Simulation summary

C2EuW (space group Pnma, no. 62) / r2SCAN meta-GGA / bulk modulus B_0: 143 GPa
MoOBr3 (space group P42nm) / r²SCAN+rVV10 / magnetization M: 0.00 μ_B/atom
As2Ba2Mn2O (space group C2/m, no. 12) / r2SCAN meta-GGA / maximum atomic magnetic moment μ_max: 3.62 μB / net magnetization: 0.00 T / lowest energy among non-FM spin configurations, referenced to FM: -292 meV per magnetic atom
As2Gd3NaS2 (space group R-3m, no. 166) / r²SCAN+rVV10 (remark: the magnetic order is undecided) / maximum atomic magnetic moment μ_max: 7.03 μB / net magnetization: 0.42 T / lowest energy among non-FM spin configurations, referenced to FM: 0.0 meV per magnetic atom
HfI5Na (space group P-1, no. 2) / r2SCAN meta-GGA / cell volume per atom: 41.7 Å³ per atom
CrISe (space group F-43m, no. 216) / GGA-PBE / cell volume per atom: 28.1 Å³ per atom
GeMgZn (space group P4/nmm, no. 129) / GGA-PBE / cell volume per atom: 18.6 Å³ per atom
CrFe2O4 (space group Cmc21, no. 36) / r²SCAN+U / computed E_g^dir: 1.53 eV
Fe3Mn6Se10 (space group C222, no. 21) / r2SCAN meta-GGA (remark: the magnetic order is undecided) / magnetization M: 0.32 μ_B/atom
CrMnO4Zn (space group C2/c, no. 15) / HSE06 hybrid DFT / computed E_g^dir: 2.81 eV
CuOPU (space group P4/nmm, no. 129) / r2SCAN meta-GGA / ΔH_f: -1.86 eV per atom
LiMn2O8P2 (space group P1, no. 1) / r2SCAN meta-GGA / crystal density: 3.68 g/cm³ / energy relative to the most stable decomposition products: 24 meV atom⁻¹ / cohesion energy: 5.23 eV per atom / density of states at the Fermi energy: 0.09 per eV per atom